Calculations on combined attack by HF(aq) and H3O⁺(aq) on the SiON model cluster Si(NH2)2(OH)-OSiH3 with rupture of the Si–O bond (reactants plus 3 explicit H2O, preformed etchant complex conc. 1 M, associative mechanism) with ωB97M-V/C-PCM//B3LYP-D4 (remark: this method missed its lab check; probably overstates the barrier, as another protonated group would leave first) yield an activation free energy at 25 °C (largest rise from the reactants or any earlier minimum) of 34.7 kJ mol⁻¹ and a log10 of the Eyring rate constant per bond (s⁻¹) at 25 °C and 1 M preassociated etchant of 6.7.
Calculations on a surface O atom (bonded to 3 Hf; 2.2 Å below the surface's top heavy atom; one of 6 alike) of hydroxylated monoclinic HfO2(-111), with 2.3 terminal OH, 2.3 bridging OH and 2.3 H2O per nm² with r2SCAN on r2SCAN+rVV10 geometries yield an O Bader charge (ground state) of -1.29 e, a Bader atomic charge q(O) in the core-hole final state, hole charge counted of -0.78 e and an initial-state ΔBE(O 1s) range across like atoms (max − min) of 0.34 eV.
With RPBE on rescaled r2SCAN geometries, we obtain for an extra N atom in amorphous Ti37Al27C36 (in one cell, at the highest saddle of the easiest endless path, with nearby atoms Al 1.81, Al 1.85, Al 1.93, Ti 2.41 Å away, without zero-point energy) (remark: not checked against measurements; for H in metallic glasses such barriers are mostly above the measured ones; a learned potential made the glass) an activation energy of permeability (per atom, from N2 gas) of 0.00 eV and a diffusivity activation energy (E_a) of 1.11 eV.
Calculations on loss of one H atom from adsorbed AlH2(CH3) to the surface, forming AlH(CH3)* and H*, on Al-terminated CuAl2(001) (θ phase) with optB88-vdW//rev-vdW-DF2 (remark: this method puts whole depositions too far uphill) yield a ΔE_r (each adsorbed species calculated separately) of 0.13 eV.
With HSE06-D3//r2SCAN+rVV10, we obtain for HfCl4 adsorbed on GaAs(110) with one OH on each top Ga and one H on each top As (not dissociated, surface concentration 0.74E14 cm-2) (remark: not checked against measurements; the surface is metastable, as it has a lower form; at best metastable, as a reacted form is lower in r2SCAN+rVV10) an E_ad (negative values indicate attraction to the surface) of -1.86 eV.
Calculations on interstitial F at the coincidence interface of Pnma NiSi(010) with two sheets of graphene (most stable interstitial site, one solute atom per 1.13 nm², matched at 4:21 surface cells, rotated by 12.6°, graphene strained by 2.4% and 1%) with r2SCAN+rVV10 (remark: not checked against measurements; an idealized interface, with no sites tried inside the graphene) yield a segregation energy relative to an interstitial site in bulk NiSi (negative = favourable) of -4.91 eV.
With r2SCAN-D4//ωB97X-D3(BJ), we obtain for gaseous HNSi (name: iminosilylene) (remark: this method's mean absolute error is over its lab check's limit) an ionization energy without geometry relaxation of 10.48 eV.
With r2SCAN+rVV10//rev-vdW-DF2, we obtain for MoO2Cl adsorbed on the Mo(111) surface (remark: the same calculation in rev-vdW-DF2 missed its lab check) an adsorption energy, with more negative values meaning stronger binding of -7.48 eV and a formation energy w.r.t. Mo(s) + HCl(g) + H2O(g) + H2(g) of -5.54 eV.
Calculations on the reactant complex of the gas-phase abstraction Ni(acac)2 + CH3 → Ni(CH3C(O)CHC(CH2)O)(acac) + CH4 (quartet; acac: acetylacetonate) with ωB97X-D3(BJ) yield a Hirshfeld charge of the first reactant fragment of -0.01 e and a net spin population (α − β) on the first reactant moiety of 2.05.
Calculations on the aqueous conversion of [Mn(C6H4N3)(H2O)5]⁺ (octahedral, sextet, ligand bound by 1 ring N) to [Mn(C6H4N3)(H2O)4]⁺ (trigonal bipyramidal, sextet, ligand bound by 1 ring N) (balanced by liquid water; ligand, in any protonation state: benzotriazole) with LC-ωPBE-D3(BJ)/SMD//B3LYP-D4 with no outer waters (remark: not checked against measurements; a structure keeps a stray imaginary mode) yield a standard free energy change ΔG° at 25 °C of 6.4 kJ mol⁻¹.
Calculations on Ru(CH3C(O)CHC(CH2)O)(acac)2 adsorbed on Ru(0001) precovered with 15.7 Si per nm² (1.59 nm² cell, acac: acetylacetonate) with optB88-vdW//rev-vdW-DF2 (remark: the same calculation in rev-vdW-DF2 missed its lab check on clean surfaces; close to its periodic image, so may depend on the cell's size; the search may have missed a lower arrangement of the layer; it binds differently on the clean surface) yield a shift in adsorption energy vs. the clean surface (positive if weaker) of 0.97 eV.
Calculations on a gold interstitial defect (Au_i) in ZrO2 (#29) with r2SCAN with HSE06 band edges (remark: a lower state may be missing; spin-orbit coupling matters here, and is left out; less sure for a partly filled d or f shell; the carriers may be the host's own; the host's gap may be too narrow; the guest may have taken a host atom's site) yield a (1+/1−) defect level above the top of the valence band of 3.22 eV and a (1+/1−) defect level below the bottom of the conduction band of 2.28 eV.